We ran HSE06+D3 on rhombohedral perovskite caesium germanium bromide and found that its calculated lowest direct bandgap is 1.40 eV, its calculated band gap with SOC is 1.32 eV, its crystallographic density Dx is 4.34 g/cm^3 and its decomposition energy (negative if stable) is -27 meV per atom.
We ran r2SCAN meta-GGA on RbKTiO2(O2) (space group Cc) and found that its self-trapping energy for holes is 1.31 eV and its energy of the self-trapped hole level above the valence band maximum is 2.76 eV.